Calculated properties

- tetragonal Heusler FeRh$_2$Sn, (1 0 0)-oriented surface, 6.1 Å film: SOGGA E$_{vac}$ − E$_F$ 4.50 eV
- BaPt2In [R-3m]: r2SCAN mean atomic volume 25.9 Å³ per atom
- In$_3$NAsSb [Imm2, orthorhombic]: r2SCAN+SOC density of states N(E) averaged over approximately E$_F$ ± 0.4 eV 0.167 states/eV per atom
- PbN3Cl [P2_1/m, #11], point defect O_Cl, 1 out of 6: r2SCAN a 5.453 Å, b 4.174 Å, unit-cell parameter c 7.686 Å, mean dopant-site bond length (CN = 16) 3.249 Å, ΔV$_{atom}$/V$_{atom}$ 0.691 %
- Ba$_2$SrAg$_3$O$_6$ [C2/m, monoclinic]: PBEsol (remark: doubtful: it relaxed to a cell whose proportions differ from the given one's by over 8%) bulk modulus B 99 GPa
- Y$_3$Se$_2$ [R-3m, rhombohedral]: optPBE-vdW density of states N(E) averaged over approximately E$_F$ ± 0.2 eV 0.921 states/eV per atom
- TiTa2NbC4 [P4mm], Sc substituting for Ta (site 1 of 2), 1 in 8: r2SCAN+SOC (remark: doubtful: it includes the strain energy of another functional's geometry) energy of substitution -0.73 eV
- Zr$_4$CuC$_2$N [R-3m, rhombohedral], (11-20)-oriented surface, 6.6 Å film: r2SCAN γ$_{surf}$ 2.49 J/m2
- ScPtGe [Pnma, orthorhombic], (0 0 1)-oriented surface, 14.8 Å film: r2SCAN+SOC (remark: doubtful) density of states N(E) averaged over approximately E$_F$ ± 0.2 eV 0.464 states/eV per atom
- MgHgZn2S4 [R3m], (11-20) surface, 5.9 Å film: HSE06 calculated E$_g$ 3.15 eV
- yttrium(III) selenide [C2/c, monoclinic], (0 1 0)-oriented surface, 6.0 Å film: HSE06 mean NN distance 2.719 Å, slab thickness between the outermost nuclei 3.960 Å, shortest interatomic distance d$_{min}$ 2.680 Å
- Li2InAlSe4 [I-42m]: HSE06 calculated maximum bandgap in the neighbourhood of the Fermi energy 2.547 eV, calculated highest occupied to lowest unoccupied eigenvalue gap 2.547 eV
- Mn2Pd3AgAu5 [Cm]: HSE06 calculated E$_g$ 0.00 eV
- CuFeSb, (11-20) film, about 8 Å thick, with Au for the outermost Cu: PBEsol E$_{vac}$ − E$_F$ 4.68 eV
- AgZn2GaO4 [I-42m]: HSE06 heat of formation -1.35 eV/atom
- AuAg$_4$In [P3m1, trigonal]: PET-OMat-S (machine-learned potential) C44 27.03 GPa, Hill-averaged Poisson ratio 0.369, longitudinal acoustic velocity (polycrystalline average) 3.174 km/s, speed of sound (shear waves, polycrystal) 1.446 km/s, θ$_D$ from the mean sound velocity 182.3 K
- PdSbF6 [Fm-3m], (001) surface, 8.3 Å film: r2SCAN E$_{vac}$ − E$_F$ 6.63 eV
- Cr3Si-type Ta$_3$Pt, neutral Pt vacancy (VPt), 32-atom cell: r2SCAN density of states N(E) averaged over approximately E$_F$ ± 0.4 eV 0.884 states/eV per atom
- WMoO6 [Pm], sheet, 1 layer: r2SCAN+rVV10 calculated E$_g$ 1.54 eV
- Nb4MoW3B4 [Cm]: PET-MAD-S 1.6 (machine-learned potential) bulk modulus B 233 GPa
- Tl$_2$VClF$_5$ [I4mm, tetragonal]: SCAN+rVV10 (remark: doubtful: it includes the strain energy of another functional's geometry) heat of formation -2.43 eV/atom
- Nb$_3$WMo$_2$ [Cmmm, orthorhombic], neutral Nb vacancy (VNb) (next to 4 Nb and 4 W), 24-atom cell: r2SCAN+SOC density of states N(E) averaged over approximately E$_F$ ± 0.4 eV 0.755 states/eV per atom
- ruthenium monoboride [P-6m2, hexagonal], Bi incorporated on the Ru sublattice (BiRu), 1 in 18: r2SCAN+SOC energy of substitution 7.07 eV
- MgCdZn2Se4 [Cm]: PBEsol calculated E$_g$ 0.89 eV